GaN, diffusion of interstitial titanium, path: the lowest for long-range travel within one plane, charge +2 by GGA-PBEsol (remark: a change of spin could lower the barrier; the supercell may bias an open shell's anisotropy; not checked against measurements) -> strain derivative of the migration barrier for biaxial strain in the (001) plane (tensile positive) -55 meV/%, minimum strain derivative of the migration barrier over orientations, uniaxial stress along [100] (tensile strain positive) -93 meV/%, upper limit over orientations of the slope of hopping barrier versus tensile strain, uniaxial loading along [100] 50 meV/%
β-Ga<sub>2</sub>O<sub>3</sub> (space group C2/m), diffusion of interstitial manganese, path: the lowest for long-range travel along one line, charge +2 by r²SCAN (remark: a rival form or path lies close; the supercell may bias an open shell's anisotropy; not checked against measurements) -> strain derivative of the migration barrier for biaxial strain in the (001) plane (tensile positive) -98 meV/%, change in migration barrier per unit tensile strain, uniaxial stress along [100] -42 meV/%
rutile GeO<sub>2</sub>, diffusion of interstitial manganese, path: the lowest for long-range travel along one line, charge +3 by GGA-PBEsol (remark: the supercell may bias an open shell's anisotropy; not checked against measurements) -> strain derivative of the migration barrier for biaxial strain in the (001) plane (tensile positive) -58 meV/%, change in migration barrier per unit tensile strain, uniaxial stress along [100] -14 meV/%
MgO, vacancy-mediated nickel diffusion on the magnesium sublattice, path: the lowest for long-range travel, charge -2 by r²SCAN (remark: a rival form or path lies close; the supercell may bias an open shell's anisotropy; not checked against measurements) -> rate of change of the diffusion barrier with equibiaxial tensile strain in the (001) plane, lowest value over orientations -148 meV/%, dE_m/dε for in-plane biaxial strain, (001) plane (ε > 0 in tension, max. over orientations) -39 meV/%, minimum strain derivative of the migration barrier over orientations, uniaxial stress along [110] (tensile strain positive) -140 meV/%, upper limit over orientations of the slope of hopping barrier versus tensile strain, uniaxial loading along [110] -1 meV/%
CaF2 (space group Fm-3m), Cu migration by the vacancy mechanism, path: the lowest for long-range travel, on Ca's site, paired with a vacancy of Ca, charge -2 by r²SCAN (remark: a rival form or path lies close; the supercell may bias an open shell's anisotropy; not checked against measurements) -> rate of change of the diffusion barrier with equibiaxial tensile strain in the (001) plane, lowest value over orientations -163 meV/%, dE_m/dε for in-plane biaxial strain, (001) plane (ε > 0 in tension, max. over orientations) 0 meV/%, minimum strain derivative of the migration barrier over orientations, uniaxial stress along [110] (tensile strain positive) -100 meV/%, upper limit over orientations of the slope of hopping barrier versus tensile strain, uniaxial loading along [110] 61 meV/%
monoclinic HfO<sub>2</sub>, diffusion of interstitial ruthenium, path: the lowest for long-range travel within one plane, charge +1 by HSE (remark: the supercell may bias an open shell's anisotropy; not checked against measurements) -> strain derivative of the migration barrier for biaxial strain in the (001) plane (tensile positive) 86 meV/%, change in migration barrier per unit tensile strain, uniaxial stress along [100] -77 meV/%
monoclinic ZrO<sub>2</sub> (space group P2<sub>1</sub>/c), diffusion of interstitial chromium, path: the lowest for long-range travel along one line, charge +3 by r²SCAN (remark: a rival form or path lies close; the supercell may bias an open shell's anisotropy; not checked against measurements) -> strain derivative of the migration barrier for biaxial strain in the (001) plane (tensile positive) -70 meV/%, change in migration barrier per unit tensile strain, uniaxial stress along [100] 43 meV/%
ZnO, vacancy-mediated copper diffusion on the zinc sublattice, path: the lowest for long-range travel within one plane, charge -2 by GGA-PBEsol (remark: a rival form or path lies close; the supercell may bias an open shell's anisotropy; not checked against measurements) -> strain derivative of the migration barrier for biaxial strain in the (001) plane (tensile positive) 82 meV/%, minimum strain derivative of the migration barrier over orientations, uniaxial stress along [100] (tensile strain positive) -24 meV/%, upper limit over orientations of the slope of hopping barrier versus tensile strain, uniaxial loading along [100] 89 meV/%
alpha-quartz SiO<sub>2</sub>, diffusion of interstitial iron, path: the lowest for long-range travel along one line, charge +2 by HSE (remark: the supercell may bias an open shell's anisotropy; not checked against measurements) -> strain derivative of the migration barrier for biaxial strain in the (001) plane (tensile positive) 3 meV/%, minimum strain derivative of the migration barrier over orientations, uniaxial stress along [100] (tensile strain positive) -18 meV/%, upper limit over orientations of the slope of hopping barrier versus tensile strain, uniaxial loading along [100] 14 meV/%
bixbyite In<sub>2</sub>O<sub>3</sub> (space group Ia-3), diffusion of interstitial ruthenium, path: the lowest for long-range travel, charge +2 by r²SCAN (remark: a change of spin could lower the barrier; the supercell may bias an open shell's anisotropy; a doubtful electronic state; not checked against measurements) -> rate of change of the diffusion barrier with equibiaxial tensile strain in the (001) plane, lowest value over orientations -164 meV/%, dE_m/dε for in-plane biaxial strain, (001) plane (ε > 0 in tension, max. over orientations) -60 meV/%, minimum strain derivative of the migration barrier over orientations, uniaxial stress along [110] (tensile strain positive) -91 meV/%, upper limit over orientations of the slope of hopping barrier versus tensile strain, uniaxial loading along [110] 27 meV/%
ZnGaInO<sub>4</sub> (space group P2/m), diffusion of interstitial iron, with its cations ordered, path: the lowest for long-range travel along one line, charge +3 by GGA-PBEsol (remark: the supercell may bias an open shell's anisotropy; not checked against measurements) -> strain derivative of the migration barrier for biaxial strain in the (001) plane (tensile positive) -38 meV/%, change in migration barrier per unit tensile strain, uniaxial stress along [100] -40 meV/%
HfZrO4 (space group Pc), Co migration by the interstitial mechanism, an ordered alloy, path: the lowest for long-range travel along one line, charge +3 by GGA-PBEsol (remark: a change of spin could lower the barrier; a rival form or path lies close; the supercell may bias an open shell's anisotropy; not checked against measurements) -> strain derivative of the migration barrier for biaxial strain in the (001) plane (tensile positive) -43 meV/%, change in migration barrier per unit tensile strain, uniaxial stress along [100] -20 meV/%
4H-SiC, vacancy-mediated arsenic diffusion on the silicon sublattice, path: the lowest for long-range travel within one plane, charge -2 by HSE (remark: a rival form or path lies close; the supercell may bias an open shell's anisotropy; not checked against measurements) -> strain derivative of the migration barrier for biaxial strain in the (001) plane (tensile positive) -13 meV/%, minimum strain derivative of the migration barrier over orientations, uniaxial stress along [100] (tensile strain positive) -42 meV/%, upper limit over orientations of the slope of hopping barrier versus tensile strain, uniaxial loading along [100] 62 meV/%
bromellite (BeO), vacancy-mediated copper diffusion on the beryllium sublattice, path: the lowest for long-range travel within one plane, charge -2 by GGA-PBEsol (remark: a rival form or path lies close; the supercell may bias an open shell's anisotropy; not checked against measurements) -> strain derivative of the migration barrier for biaxial strain in the (001) plane (tensile positive) -54 meV/%, minimum strain derivative of the migration barrier over orientations, uniaxial stress along [100] (tensile strain positive) -76 meV/%, upper limit over orientations of the slope of hopping barrier versus tensile strain, uniaxial loading along [100] 49 meV/%
anatase TiO<sub>2</sub> (space group I4<sub>1</sub>/amd), diffusion of interstitial cobalt, path: the lowest for long-range travel, charge +3 by r²SCAN (remark: a rival form or path lies close; the supercell may bias an open shell's anisotropy; not checked against measurements) -> strain derivative of the migration barrier for biaxial strain in the (001) plane (tensile positive) -9 meV/%, minimum strain derivative of the migration barrier over orientations, uniaxial stress along [100] (tensile strain positive) -41 meV/%, upper limit over orientations of the slope of hopping barrier versus tensile strain, uniaxial loading along [100] 34 meV/%
hexagonal La<sub>2</sub>O<sub>3</sub>, diffusion of interstitial cobalt, path: the lowest for long-range travel within one plane, charge 0 by GGA-PBEsol (remark: a rival form or path lies close; the supercell may bias an open shell's anisotropy; not checked against measurements) -> strain derivative of the migration barrier for biaxial strain in the (001) plane (tensile positive) 147 meV/%, minimum strain derivative of the migration barrier over orientations, uniaxial stress along [100] (tensile strain positive) 5 meV/%, upper limit over orientations of the slope of hopping barrier versus tensile strain, uniaxial loading along [100] 68 meV/%
β-Si<sub>3</sub>N<sub>4</sub>, diffusion of interstitial chromium, path: the lowest for long-range travel along one line, charge +1 by HSE (remark: the supercell may bias an open shell's anisotropy; not checked against measurements) -> strain derivative of the migration barrier for biaxial strain in the (001) plane (tensile positive) -10 meV/%, change in migration barrier per unit tensile strain, uniaxial stress along [100] -3 meV/%
Si2N2O (space group Cmc21), Ti migration by the interstitial mechanism, path: the lowest for long-range travel along one line, charge +2 by HSE (remark: a rival form or path lies close; the supercell may bias an open shell's anisotropy; not checked against measurements) -> strain derivative of the migration barrier for biaxial strain in the (001) plane (tensile positive) -111 meV/%, change in migration barrier per unit tensile strain, uniaxial stress along [100] 8 meV/%
zircon-type HfSiO<sub>4</sub>, diffusion of interstitial titanium, path: the lowest for long-range travel along one line, charge +2 by r²SCAN (remark: the supercell may bias an open shell's anisotropy; not checked against measurements) -> strain derivative of the migration barrier for biaxial strain in the (001) plane (tensile positive) -75 meV/%, minimum strain derivative of the migration barrier over orientations, uniaxial stress along [100] (tensile strain positive) -41 meV/%, upper limit over orientations of the slope of hopping barrier versus tensile strain, uniaxial loading along [100] -30 meV/%
rutile SnO<sub>2</sub>, diffusion of interstitial manganese, path: the lowest for long-range travel along one line, charge +3 by r²SCAN (remark: the supercell may bias an open shell's anisotropy; not checked against measurements) -> strain derivative of the migration barrier for biaxial strain in the (001) plane (tensile positive) -47 meV/%, change in migration barrier per unit tensile strain, uniaxial stress along [100] -9 meV/%
wurtzite AlN (space group P63mc), Mo migration by the interstitial mechanism, path: the lowest for long-range travel within one plane, charge +2 by GGA-PBEsol (remark: the supercell may bias an open shell's anisotropy; not checked against measurements) -> strain derivative of the migration barrier for biaxial strain in the (001) plane (tensile positive) 83 meV/%, minimum strain derivative of the migration barrier over orientations, uniaxial stress along [100] (tensile strain positive) -23 meV/%, upper limit over orientations of the slope of hopping barrier versus tensile strain, uniaxial loading along [100] 57 meV/%